| Formula | Symmetry | Case | Functional | Result | measured |
|---|---|---|---|---|---|
| 2H-VS2 | - | - | PBEsol+SOC | computed energy gap 0.0 eV | - |
| ZrNb3Se8 | No. 166 | biaxial ε∥ = +1.2%, (0001) plane | MS-PBEl | density of states N(E) averaged over approximately EF ± 0.4 eV 0.530 states/eV per atom | - |
| Sr2Nb2O7 | Cmc21 | -4.5% biaxial strain in the (001) plane | GW (G0W0 from r2SCAN) | computed minimum vertical band gap 5.283 eV | unstrained Sr2Nb2O7 (layered perovskite, Cmc21): band gap = 4.0 eV |
| rocksalt ZnPo | - | - | r2SCAN+SOC | formation energy 0.0 eV/atom | - |